1. plasma-free ALD of Cu onto Cu(111) from [Cu{MeC(NMe)2}]2 and (CH3)3CNH2, dosed in that order, doses: 10 Pa for 2 s then 100 Pa for 10 s, with 5 s purges, Me-amd: N,N'-dimethylacetamidinate: a mean-field microkinetic model on rev-vdW-DF2 (worse than guessing on published processes) (remark: this model missed its lab check; the precursor already loosens a ligand as it lands; the model has no sink for the precursor's carbon, so any that stays limits growth; unlimited, CVD-like growth from an endless supply of gas) net Cu growth per cycle (200 °C) 160 atoms/nm², net Cu growth per cycle (300 °C) 23000 atoms/nm²